Computed values

We ran GGA-PBEsol on Th2S3-type Ti2O3 in Pnma (remark: doubtful: it includes the strain energy of another functional's geometry) and found that its formation energy is -3.05 eV/atom. Measurements on Ti2O3 (β, R-3c) find a formation enthalpy of -1520.9 kJ/mol (298 K). We ran r2SCAN meta-GGA on GaAl4N5 in R3m (remark: doubtful: it includes the strain energy of another functional's geometry) and found that its formation energy is -1.46 eV/atom. We ran PBE+D3 on Si₂As₂O in Cmc2₁, No. 36 and found that its formation energy is -0.67 eV/atom. We ran PBE+D3(BJ) on an ultrathin sheet of ordered GaTe₀.₅Se₀.₅ in R3m, No. 160 (1-layer) and found that its formation energy is -0.34 eV/atom. We ran SevenNet-l3i5 (machine-learned potential) on half-Heusler TiNiSi and found that its formation energy is -0.79 eV/atom. We ran GGA-PBE on vacancy-ordered double perovskite cesium hexachlorostannate and found that its formation energy is -1.53 eV/atom. When Sr₂Ag₂AsPb in P6̄m2, No. 187 is calculated with PBE+D3(BJ), the formation energy is -0.50 eV/atom. We ran DFT-LDA on a sheet of CdI2-type FeBr2 in P-3m1 (1 layer) (remark: doubtful: it includes the strain energy of another functional's geometry) and found that its formation energy is -0.66 eV/atom. When alpha-cristobalite silica is calculated with r2SCAN+D3(BJ) (remark: doubtful: it includes the strain energy of another functional's geometry), the formation energy is -3.06 eV/atom. As measured, it has a formation enthalpy of -907.8 kJ/mol, or -3.136 eV/atom (alpha cristobalite, 298 K). When Pt₃Ge₂ in Cmcm, No. 63 is calculated with PW91 (remark: doubtful: it includes the strain energy of another functional's geometry), the formation energy is -0.40 eV/atom. When TiCrH in Amm2, No. 38 is calculated with GGA-PBE, the formation energy is -0.05 eV/atom. When ZrOs in Pm3̄m, No. 221 is calculated with PET-MAD-S 1.6 (machine-learned potential), the formation energy is -0.62 eV/atom. We ran GGA-PBEsol on SnSi4C5 in R3m and found that its formation energy is 0.04 eV/atom. We ran PET-OMat-S (machine-learned potential) on Al₂NP in R3m, No. 160 and found that its formation energy is -0.70 eV/atom. We ran r2SCAN+D4 on Ga₂Al₂Sb₃As in R3m, No. 160 (remark: doubtful: it includes the strain energy of another functional's geometry) and found that its formation energy is -0.25 eV/atom. When HfZrTi₂O₈ in C222, No. 21 is calculated with MACE-MPA-0 (machine-learned potential), the formation energy is -3.39 eV/atom. We ran PET-MAD-S 1.6 (machine-learned potential) on CuAl₄ in Immm, No. 71 and found that its formation energy is -0.04 eV/atom. When IrPtSi₂ in Pmn2₁, No. 31 is calculated with PET-OMat-S (machine-learned potential), the formation energy is -0.73 eV/atom. When MgCd₃Zn₄O₈ in Cm, No. 8 is calculated with MACE-MPA-0 (machine-learned potential), the formation energy is -1.54 eV/atom. We ran GGA-PBE on Li4AgAuF10 in Amm2 and found that its formation energy is -1.97 eV/atom. We ran GGA-PBE on MgZnSSe in P3m1, No. 156 and found that its formation energy is -1.06 eV/atom. When ZrSn₂SiO₈ in Cm, No. 8 is calculated with SevenNet-l3i5 (machine-learned potential), the formation energy is -2.10 eV/atom. When chalcopyrite magnesium silicon arsenide is calculated with r2SCAN+rVV10, the formation energy is -0.41 eV/atom. We ran PET-MAD-S 1.6 (machine-learned potential) on an ultrathin sheet of Ga₆Te₄SeS and found that its formation energy is -0.51 eV/atom.